compound, space group, method, average distance from the S site to its first coordination shell [Å]
RbKS5, "Cm, #8", DFT (PBEsol), 2.473